DD-PBE0 run on O interstitial defect in a low-density amorphous InGaZnO4 network (5.53 g cm⁻³), at a site where it rests at charge 0 as a peroxide ion, with O bonded to In at 2.29 Å, In at 2.29 Å, and O bonded to In at 2.12 Å, In at 2.22 Å, In at 2.31 Å (remark: a learned potential made the glass; not checked against measurements, and a related check on crystals missed; a single hole may be bound too weakly; one site in one model) finished: transition level below conduction band (0/-1) = 1.51 eV, transition level below conduction band (-1/-2) = 1.87 eV, transition level above valence band (0/-1) = 1.98 eV, transition level above valence band (-1/-2) = 1.61 eV
HSE06 (relaxed in HSE06) run on substitutional Cl at the O site in a-InGaZnO with In:Ga:Zn = 5:1:6, at an O site originally bonded to Ga at 1.82 Å, In at 2.13 Å, In at 2.19 Å (remark: a learned potential made the glass; not checked against measurements; one site in one model) finished: transition level below conduction band (+1/-1) = -1.47 eV
HSE run on O_i in amorphous Ga2O3, at a site where it rests at charge 0 as a peroxide ion, with O bonded to Ga at 1.88 Å, Ga at 2.15 Å, and O bonded to Ga at 1.98 Å, Ga at 2.08 Å (remark: a learned potential made the glass; not checked against measurements, and a related check on crystals missed; the RPA puts such levels lower in energy; one site in one model) finished: transition level below conduction band (0/-2) = 1.76 eV
HISS run on interstitial O2 in an amorphous In–Ga–Zn oxide with atomic ratio In:Ga:Zn = 1:3:2, at a site beside a void where it rests at charge 0 as a triplet O2 molecule, with O bonded to no metal, and O bonded to no metal (remark: a learned potential made the glass; not checked against measurements, and a related check on crystals missed; one site in one model) finished: transition level below conduction band (0/-2) = 0.78 eV, transition level below conduction band (0/-1) = 0.76 eV, transition level below conduction band (-1/-2) = 0.81 eV
HSE06 (relaxed in HSE06) run on one N atom replacing one O atom in amorphous In-Ga oxide (In:Ga atomic ratio 1:2), mean over sites (remark: a learned potential made the glass; not checked against measurements, and a related check on crystals missed) finished: transition level below conduction band (+1/0) = 0.95 eV, transition level below conduction band (0/-1) = 1.19 eV, transition level above valence band (+1/-1) = 1.89 eV, transition level above valence band (+1/0) = 2.02 eV, transition level above valence band (0/-1) = 1.78 eV
HSE run on O interstitial in amorphous In-Ga-Zn-O (In:Ga:Zn = 3:1:1), at a site where it rests at charge 0 as a peroxide ion, with O bonded to In at 2.26 Å, In at 2.29 Å, In at 2.31 Å, and O bonded to In at 2.27 Å, In at 2.28 Å (remark: a learned potential made the glass; not checked against measurements, and a related check on crystals missed; the RPA puts such levels lower in energy; one site in one model) finished: transition level below conduction band (0/-2) = 0.18 eV
HSE run on an O vacancy holding one H in amorphous In-Ga-Zn oxide (In:Ga:Zn = 2:1:3), mean over sites (remark: a learned potential made the glass; not checked against measurements; the RPA puts such levels lower in energy; leaves out sites that trap nothing, so probably too deep for the whole film; some of its traps are shallow in r2SCAN, and may ionise in a larger cell) finished: transition level below conduction band (+1/-1) = -0.81 eV, transition level below conduction band (+1/-1, after any downhill hop at each charge) = -0.87 eV
DD-PBE0 run on one Cl atom replacing one O atom in amorphous In-Ga oxide (In:Ga atomic ratio 1:5), at an O site originally bonded to Ga at 1.87 Å, Ga at 1.89 Å, In at 2.13 Å (remark: a learned potential made the glass; not checked against measurements; one site in one model; includes a lasting rearrangement of the glass) finished: transition level below conduction band (+1/-1) = 0.15 eV